Relaxed structures from a DFT study of a single Al adatom at a B step (with a triangular microfacet), with Ni in every second site of its edge, of Al(111)

They can include metastable forms and reference structures, such as a clean host or a free molecule. Learned potentials proposed many of the starting structures, and made any amorphous part.

A clean slab (Al94Ni2), relaxed in r2SCAN+rVV10 with the first 48 atoms held:
96
Lattice="11.284 0 0 0 13.2317 0 0 0 25.3" pbc="T T F"
Al 0 4.811 2
Al 2.821 4.811 2
Al 5.642 4.811 2
Al 8.463 4.811 2
Al 1.411 7.217 2.425
Al 4.231 7.217 2.425
Al 7.053 7.217 2.425
Al 9.874 7.217 2.425
Al 0 9.623 2.851
Al 2.821 9.623 2.851
Al 5.642 9.623 2.851
Al 8.463 9.623 2.851
Al 1.411 12.029 3.276
Al 4.231 12.029 3.276
Al 7.053 12.029 3.276
Al 9.874 12.029 3.276
Al 0 1.203 3.701
Al 2.821 1.203 3.701
Al 5.642 1.203 3.701
Al 8.463 1.203 3.701
Al 1.411 3.609 4.126
Al 4.231 3.609 4.126
Al 7.053 3.609 4.126
Al 9.874 3.609 4.126
Al 0 6.014 4.552
Al 2.821 6.014 4.552
Al 5.642 6.014 4.552
Al 8.463 6.014 4.552
Al 1.411 8.42 4.977
Al 4.231 8.42 4.977
Al 7.053 8.42 4.977
Al 9.874 8.42 4.977
Al 0 10.826 5.402
Al 2.821 10.826 5.402
Al 5.642 10.826 5.402
Al 8.463 10.826 5.402
Al 1.411 0 5.828
Al 4.231 0 5.828
Al 7.053 0 5.828
Al 9.874 0 5.828
Al 0 2.406 6.253
Al 2.821 2.406 6.253
Al 5.642 2.406 6.253
Al 8.463 2.406 6.253
Al 1.411 4.811 6.678
Al 4.231 4.811 6.678
Al 7.053 4.811 6.678
Al 9.874 4.811 6.678
Al 0.003 7.24 7.139
Al 2.818 7.24 7.139
Al 5.645 7.24 7.139
Al 8.46 7.24 7.139
Al 1.411 9.608 7.587
Al 4.231 9.609 7.592
Al 7.053 9.608 7.587
Al 9.874 9.609 7.592
Al 0.003 12.048 7.945
Al 2.818 12.048 7.945
Al 5.645 12.048 7.945
Al 8.46 12.048 7.945
Al 1.411 1.245 8.389
Al 4.231 1.244 8.382
Al 7.053 1.245 8.389
Al 9.874 1.244 8.382
Al 0.002 3.643 8.8
Al 2.819 3.643 8.8
Al 5.644 3.643 8.8
Al 8.461 3.643 8.8
Al 1.411 6.029 9.198
Al 4.231 6.021 9.169
Al 7.053 6.029 9.198
Al 9.874 6.021 9.169
Al 2.845 8.425 9.904
Al 5.617 8.425 9.904
Al 8.488 8.425 9.904
Al 11.26 8.425 9.904
Al 1.411 10.848 10.119
Al 7.053 10.848 10.119
Al 4.231 10.876 10.106
Al 9.874 10.876 10.106
Al 0.007 0.047 10.515
Al 2.814 0.047 10.515
Al 5.649 0.047 10.515
Al 8.456 0.047 10.515
Al 4.231 2.432 10.96
Al 9.874 2.432 10.96
Al 1.411 2.457 10.98
Al 7.053 2.457 10.98
Al 2.84 4.85 11.344
Al 5.623 4.85 11.344
Al 8.482 4.85 11.344
Al 11.265 4.85 11.344
Ni 4.231 6.89 11.322
Ni 9.874 6.89 11.322
Al 1.411 7.09 11.777
Al 7.053 7.09 11.777

A clean slab (Al94Ni2), relaxed in PBEsol with the first 48 atoms held:
96
Lattice="11.3542 0 0 0 13.314 0 0 0 25.4574" pbc="T T F"
Al 0 4.841 2.012
Al 2.839 4.841 2.012
Al 5.677 4.841 2.012
Al 8.516 4.841 2.012
Al 1.419 7.262 2.44
Al 4.258 7.262 2.44
Al 7.096 7.262 2.44
Al 9.935 7.262 2.44
Al 0 9.683 2.868
Al 2.839 9.683 2.868
Al 5.677 9.683 2.868
Al 8.516 9.683 2.868
Al 1.419 12.104 3.296
Al 4.258 12.104 3.296
Al 7.096 12.104 3.296
Al 9.935 12.104 3.296
Al 0 1.21 3.724
Al 2.839 1.21 3.724
Al 5.677 1.21 3.724
Al 8.516 1.21 3.724
Al 1.419 3.631 4.152
Al 4.258 3.631 4.152
Al 7.096 3.631 4.152
Al 9.935 3.631 4.152
Al 0 6.052 4.58
Al 2.839 6.052 4.58
Al 5.677 6.052 4.58
Al 8.516 6.052 4.58
Al 1.419 8.473 5.008
Al 4.258 8.473 5.008
Al 7.096 8.473 5.008
Al 9.935 8.473 5.008
Al 0 10.893 5.436
Al 2.839 10.893 5.436
Al 5.677 10.893 5.436
Al 8.516 10.893 5.436
Al 1.419 0 5.864
Al 4.258 0 5.864
Al 7.096 0 5.864
Al 9.935 0 5.864
Al 0 2.421 6.292
Al 2.839 2.421 6.292
Al 5.677 2.421 6.292
Al 8.516 2.421 6.292
Al 1.419 4.841 6.72
Al 4.258 4.841 6.72
Al 7.096 4.841 6.72
Al 9.935 4.841 6.72
Al 0.002 7.294 7.175
Al 2.836 7.294 7.175
Al 5.679 7.294 7.175
Al 8.513 7.294 7.175
Al 1.419 9.669 7.638
Al 4.258 9.672 7.642
Al 7.096 9.669 7.638
Al 9.935 9.672 7.642
Al 0.003 12.131 7.99
Al 2.835 12.131 7.99
Al 5.68 12.131 7.99
Al 8.512 12.131 7.99
Al 1.419 1.265 8.44
Al 4.258 1.266 8.433
Al 7.096 1.265 8.44
Al 9.935 1.266 8.433
Al 0.003 3.678 8.853
Al 2.836 3.678 8.853
Al 5.68 3.678 8.853
Al 8.513 3.678 8.853
Al 1.419 6.086 9.241
Al 4.258 6.073 9.207
Al 7.096 6.086 9.241
Al 9.935 6.073 9.207
Al 2.866 8.499 9.977
Al 5.649 8.499 9.977
Al 8.543 8.499 9.977
Al 11.326 8.499 9.977
Al 1.419 10.931 10.182
Al 7.096 10.931 10.182
Al 4.258 10.965 10.168
Al 9.935 10.965 10.168
Al 0.008 0.072 10.578
Al 2.83 0.072 10.578
Al 5.685 0.072 10.578
Al 8.507 0.072 10.578
Al 4.258 2.473 11.03
Al 9.935 2.473 11.03
Al 1.419 2.5 11.054
Al 7.096 2.5 11.054
Al 2.86 4.907 11.402
Al 5.656 4.907 11.402
Al 8.537 4.907 11.402
Al 11.333 4.907 11.402
Ni 4.258 6.944 11.359
Ni 9.935 6.944 11.359
Al 1.419 7.148 11.833
Al 7.096 7.148 11.833

A clean slab (Al94Ni2), relaxed in PBEsol with the first 48 atoms held:
96
Lattice="11.3542 0 0 0 13.314 0 0 0 25.4574" pbc="T T F"
Al 0 4.841 2.012
Al 2.839 4.841 2.012
Al 5.677 4.841 2.012
Al 8.516 4.841 2.012
Al 1.419 7.262 2.44
Al 4.258 7.262 2.44
Al 7.096 7.262 2.44
Al 9.935 7.262 2.44
Al 0 9.683 2.868
Al 2.839 9.683 2.868
Al 5.677 9.683 2.868
Al 8.516 9.683 2.868
Al 1.419 12.104 3.296
Al 4.258 12.104 3.296
Al 7.096 12.104 3.296
Al 9.935 12.104 3.296
Al 0 1.21 3.724
Al 2.839 1.21 3.724
Al 5.677 1.21 3.724
Al 8.516 1.21 3.724
Al 1.419 3.631 4.152
Al 4.258 3.631 4.152
Al 7.096 3.631 4.152
Al 9.935 3.631 4.152
Al 0 6.052 4.58
Al 2.839 6.052 4.58
Al 5.677 6.052 4.58
Al 8.516 6.052 4.58
Al 1.419 8.473 5.008
Al 4.258 8.473 5.008
Al 7.096 8.473 5.008
Al 9.935 8.473 5.008
Al 0 10.893 5.436
Al 2.839 10.893 5.436
Al 5.677 10.893 5.436
Al 8.516 10.893 5.436
Al 1.419 0 5.864
Al 4.258 0 5.864
Al 7.096 0 5.864
Al 9.935 0 5.864
Al 0 2.421 6.292
Al 2.839 2.421 6.292
Al 5.677 2.421 6.292
Al 8.516 2.421 6.292
Al 1.419 4.841 6.72
Al 4.258 4.841 6.72
Al 7.096 4.841 6.72
Al 9.935 4.841 6.72
Al 0.002 7.292 7.159
Al 2.835 7.286 7.172
Al 5.684 7.286 7.171
Al 8.51 7.304 7.194
Al 1.419 9.676 7.612
Al 4.25 9.675 7.616
Al 7.106 9.662 7.644
Al 9.919 9.661 7.662
Al 2.836 12.133 7.982
Al 5.685 12.127 7.992
Al 8.51 12.115 8.003
Al 11.349 12.13 7.99
Al 1.415 1.254 8.432
Al 4.266 1.259 8.428
Al 7.106 1.265 8.444
Al 9.923 1.266 8.437
Al 2.832 3.659 8.846
Al 5.693 3.675 8.846
Al 8.511 3.713 8.888
Al 11.348 3.66 8.85
Al 4.258 6.048 9.2
Al 1.393 6.065 9.249
Al 9.942 6.087 9.202
Al 7.076 6.12 9.266
Al 2.879 8.504 9.912
Al 5.615 8.515 9.885
Al 0.041 8.564 9.92
Al 7.116 10.872 10.196
Al 9.92 10.93 10.185
Al 1.433 10.955 10.174
Al 4.269 10.97 10.157
Al 8.577 8.362 10.284
Al 2.839 0.054 10.567
Al 5.708 0.061 10.578
Al 8.505 0.053 10.586
Al 11.344 0.062 10.573
Al 1.429 2.441 11.039
Al 4.263 2.434 11.018
Al 9.911 2.488 11.038
Al 7.125 2.528 11.061
Ni 10.393 6.918 11.325
Al 2.874 4.835 11.39
Al 5.619 4.835 11.403
Al 8.557 5.176 11.432
Ni 4.193 6.927 11.352
Al 0.053 4.792 11.453
Al 1.513 7.132 11.815
Al 6.67 7.184 11.923

A clean slab (Al94Ni2), relaxed in RPBE with the first 48 atoms held:
96
Lattice="11.4993 0 0 0 13.4841 0 0 0 25.7827" pbc="T T F"
Al 0 4.903 2.038
Al 2.875 4.903 2.038
Al 5.75 4.903 2.038
Al 8.625 4.903 2.038
Al 1.437 7.355 2.472
Al 4.312 7.355 2.472
Al 7.187 7.355 2.472
Al 10.062 7.355 2.472
Al 0 9.807 2.905
Al 2.875 9.807 2.905
Al 5.75 9.807 2.905
Al 8.625 9.807 2.905
Al 1.437 12.258 3.338
Al 4.312 12.258 3.338
Al 7.187 12.258 3.338
Al 10.062 12.258 3.338
Al 0 1.226 3.772
Al 2.875 1.226 3.772
Al 5.75 1.226 3.772
Al 8.625 1.226 3.772
Al 1.437 3.677 4.205
Al 4.312 3.677 4.205
Al 7.187 3.677 4.205
Al 10.062 3.677 4.205
Al 0 6.129 4.638
Al 2.875 6.129 4.638
Al 5.75 6.129 4.638
Al 8.625 6.129 4.638
Al 1.437 8.581 5.072
Al 4.312 8.581 5.072
Al 7.187 8.581 5.072
Al 10.062 8.581 5.072
Al 0 11.033 5.505
Al 2.875 11.033 5.505
Al 5.75 11.033 5.505
Al 8.625 11.033 5.505
Al 1.437 0 5.939
Al 4.312 0 5.939
Al 7.187 0 5.939
Al 10.062 0 5.939
Al 0 2.452 6.372
Al 2.875 2.452 6.372
Al 5.75 2.452 6.372
Al 8.625 2.452 6.372
Al 1.437 4.903 6.806
Al 4.312 4.903 6.806
Al 7.187 4.903 6.806
Al 10.062 4.903 6.806
Al 0.001 7.387 7.269
Al 2.873 7.387 7.269
Al 5.751 7.387 7.269
Al 8.623 7.387 7.269
Al 1.437 9.792 7.726
Al 4.312 9.794 7.733
Al 7.187 9.792 7.726
Al 10.062 9.794 7.733
Al 0.003 12.29 8.082
Al 2.872 12.29 8.082
Al 5.753 12.29 8.082
Al 8.621 12.29 8.082
Al 1.437 1.286 8.544
Al 4.312 1.288 8.538
Al 7.187 1.286 8.544
Al 10.062 1.288 8.538
Al 0.003 3.73 8.965
Al 2.872 3.73 8.965
Al 5.753 3.73 8.965
Al 8.622 3.73 8.965
Al 4.312 6.156 9.331
Al 10.062 6.156 9.331
Al 1.437 6.166 9.359
Al 7.187 6.166 9.359
Al 2.899 8.618 10.108
Al 5.725 8.618 10.108
Al 8.649 8.618 10.108
Al 11.475 8.618 10.108
Al 1.437 11.08 10.295
Al 4.312 11.112 10.282
Al 7.187 11.08 10.295
Al 10.062 11.112 10.282
Al 0.009 0.075 10.706
Al 2.866 0.075 10.706
Al 5.758 0.075 10.706
Al 8.616 0.075 10.706
Al 1.437 2.526 11.197
Al 4.312 2.502 11.172
Al 7.187 2.526 11.197
Al 10.062 2.502 11.172
Al 2.893 4.957 11.547
Al 5.732 4.957 11.547
Al 8.642 4.957 11.547
Al 11.481 4.957 11.547
Ni 4.312 7.037 11.531
Ni 10.062 7.037 11.531
Al 1.437 7.23 11.987
Al 7.187 7.23 11.987
